According to r2SCAN with HSE06's shift, a-IZO (Zn:In = 68:32) (remark: a learned potential made the glass) has a n(633 nm) of 2.167.